DFT results

* orthorhombic TiZrN₂I₂ [Pmm2, No. 25]: PBE+D3(BJ) calculated bandgap energy 0.42 eV
* trigonal Cd₂CaAs₂ [P3̄m1, No. 164]: HSE06@PBE calculated bandgap energy 0.81 eV